Simulation summary

1. trigonal Cd<sub>4</sub>STe<sub>3</sub> (P3m1, No. 156): G0W0@r2SCAN (with r2SCAN's spin-orbit coupling added) calculated least direct gap by G0W0 with spin-orbit coupling 1.07 eV, calculated excess of the least direct gap over the band gap by G0W0 with spin-orbit coupling 0.00 eV
2. tetragonal La<sub>2</sub>Mo<sub>2</sub>O<sub>12</sub>TlV (P4/nbm, No. 125): G0W0@r2SCAN (with r2SCAN's spin-orbit coupling added) calculated least direct gap by G0W0 with spin-orbit coupling 4.56 eV, calculated excess of the least direct gap over the band gap by G0W0 with spin-orbit coupling 0.27 eV
3. monoclinic O<sub>6</sub>Si<sub>2</sub>Sn (C2/c, No. 15): G0W0@r2SCAN (with r2SCAN's spin-orbit coupling added) calculated least direct gap by G0W0 with spin-orbit coupling 6.78 eV, calculated excess of the least direct gap over the band gap by G0W0 with spin-orbit coupling 0.07 eV
4. rhombohedral B<sub>2</sub>O<sub>6</sub>SiSr (R-3, No. 148): G0W0@r2SCAN (with r2SCAN's spin-orbit coupling added) calculated least direct gap by G0W0 with spin-orbit coupling 9.26 eV, calculated excess of the least direct gap over the band gap by G0W0 with spin-orbit coupling 0.24 eV
5. tetragonal O<sub>6</sub>SrTa<sub>2</sub> (P4/mmm, No. 123): G0W0@r2SCAN (with r2SCAN's spin-orbit coupling added) calculated least direct gap by G0W0 with spin-orbit coupling 4.57 eV, calculated excess of the least direct gap over the band gap by G0W0 with spin-orbit coupling 0.59 eV
6. cubic Al<sub>2</sub>S<sub>4</sub>Zn (Fd-3m, No. 227): G0W0@r2SCAN (with r2SCAN's spin-orbit coupling added) calculated least direct gap by G0W0 with spin-orbit coupling 4.01 eV, calculated excess of the least direct gap over the band gap by G0W0 with spin-orbit coupling 0.00 eV
7. monoclinic Br<sub>2</sub>Cl<sub>6</sub>GeNa<sub>4</sub>Sn (Cm, No. 8): G0W0@r2SCAN (with r2SCAN's spin-orbit coupling added) calculated least direct gap by G0W0 with spin-orbit coupling 3.47 eV, calculated excess of the least direct gap over the band gap by G0W0 with spin-orbit coupling 0.00 eV
8. tetragonal BeSe<sub>4</sub>Zn<sub>3</sub> (I-42m, No. 121): G0W0@r2SCAN (with r2SCAN's spin-orbit coupling added) calculated least direct gap by G0W0 with spin-orbit coupling 3.34 eV, calculated excess of the least direct gap over the band gap by G0W0 with spin-orbit coupling 0.00 eV
9. rhombohedral Cl<sub>3</sub>Y (R-3c, No. 167): G0W0@r2SCAN (with r2SCAN's spin-orbit coupling added) calculated least direct gap by G0W0 with spin-orbit coupling 7.78 eV, calculated excess of the least direct gap over the band gap by G0W0 with spin-orbit coupling 0.16 eV
10. triclinic Al<sub>2</sub>Be<sub>2</sub>In<sub>2</sub>S<sub>7</sub>Se (P1, No. 1): G0W0@r2SCAN (with r2SCAN's spin-orbit coupling added) calculated least direct gap by G0W0 with spin-orbit coupling 3.85 eV, calculated excess of the least direct gap over the band gap by G0W0 with spin-orbit coupling 0.00 eV
11. monoclinic LaNO<sub>5</sub>Ta<sub>2</sub> (P2<sub>1</sub>, No. 4): G0W0@r2SCAN (with r2SCAN's spin-orbit coupling added) calculated least direct gap by G0W0 with spin-orbit coupling 4.11 eV, calculated excess of the least direct gap over the band gap by G0W0 with spin-orbit coupling 0.14 eV
12. orthorhombic O<sub>6</sub>STi<sub>2</sub>Tl<sub>6</sub> (Pmmn, No. 59): G0W0@r2SCAN (with r2SCAN's spin-orbit coupling added) calculated least direct gap by G0W0 with spin-orbit coupling 2.74 eV, calculated excess of the least direct gap over the band gap by G0W0 with spin-orbit coupling 0.31 eV
13. monoclinic INbO<sub>2</sub> (Cm, No. 8): G0W0@r2SCAN (with r2SCAN's spin-orbit coupling added) calculated least direct gap by G0W0 with spin-orbit coupling 2.99 eV, calculated excess of the least direct gap over the band gap by G0W0 with spin-orbit coupling 0.43 eV
14. TiGe3O8 (Cmmm): G0W0@r2SCAN (with r2SCAN's spin-orbit coupling added) calculated least direct gap by G0W0 with spin-orbit coupling 4.33 eV, calculated excess of the least direct gap over the band gap by G0W0 with spin-orbit coupling 0.22 eV
15. Ge2N2Te (Cmc21): G0W0@r2SCAN (with r2SCAN's spin-orbit coupling added) calculated least direct gap by G0W0 with spin-orbit coupling 2.20 eV, calculated excess of the least direct gap over the band gap by G0W0 with spin-orbit coupling 0.42 eV
16. orthorhombic CaO<sub>6</sub>V<sub>2</sub> (Pmn2<sub>1</sub>, No. 31): G0W0@r2SCAN calculated least direct gap by G0W0 with spin-orbit coupling 2.54 eV, calculated excess of the least direct gap over the band gap by G0W0 with spin-orbit coupling 0.00 eV